Calculated properties

We ran r²SCAN+rVV10 on the point defect Pt$_\text{Cu}$ in CoAu$_2$CuSn$_4$ (P2/m, No. 10) (1-in-4 replacement) and found that its substitution energy E$_{sub}$ is -1.1 eV.
When the point defect P$_\text{As}$ in ScAsTe (P4/nmm, No. 129) (1-in-8 replacement) is calculated with GGA-PBEsol, the substitution energy E$_{sub}$ is 0.1 eV.
When the point defect Sn$_\text{Hf}$ in B1 HfC (1-in-16 replacement) is calculated with r²SCAN, the substitution energy E$_{sub}$ is 6.2 eV.
We ran r²SCAN on the point defect Pd$_\text{Ta}$ in WC-type TaN (1-in-18 replacement) and found that its substitution energy E$_{sub}$ is 4.3 eV.
We ran SevenNet-0+D3(BJ) (machine-learned potential) on the point defect C$_\text{O}$ (4-fold site) in bridgmanite (MgSiO$_3$) (1-in-24 replacement) and found that its substitution energy E$_{sub}$ is 8.0 eV.
We ran MACE-MPA-0 (machine-learned potential) on the point defect C$_\text{O}$ (site 1 of 2) in Mg$_2$SiO$_4$ (P-3m1, No. 164) (1-in-24 replacement) and found that its substitution energy E$_{sub}$ is 8.6 eV.
When the point defect N$_\text{S}$ in AuAg$_2$S$_2$ (I4/mmm, No. 139) (1-in-10 replacement) is calculated with r²SCAN+D3(BJ), the substitution energy E$_{sub}$ is 3.4 eV.
When the point defect Hg$_\text{Ag}$ (5-fold site) in triclinic Ag$_2$Mo$_2$O$_7$ (1-in-8 replacement) is calculated with GGA-PBEsol (remark: doubtful), the substitution energy E$_{sub}$ is 0.3 eV.
We ran r²SCAN on the point defect As$_\text{Nb}$ in Nb$_3$S$_4$ (P6$_3$/m, No. 176) (1-in-12 replacement) and found that its substitution energy E$_{sub}$ is 4.1 eV.
We ran PET-MAD-S 1.6 (machine-learned potential) on the point defect Bi$_\text{Se}$ in Sr$_3$Sc$_2$Cu$_2$O$_5$Se$_2$ (I4/mmm, No. 139) (1-in-4 replacement) and found that its substitution energy E$_{sub}$ is 2.5 eV.
We ran HSE on the point defect As$_\text{Co}$ in Ta$_2$Co (I4/mcm, No. 140) (1-in-8 replacement) and found that its substitution energy E$_{sub}$ is -2.0 eV.
When the point defect Cr$_\text{V}$ (site 2 of 3) in V$_3$RuNi$_3$Si$_5$ (R3m, No. 160) (1-in-9 replacement) is calculated with GGA-PBEsol, the substitution energy E$_{sub}$ is 0.7 eV.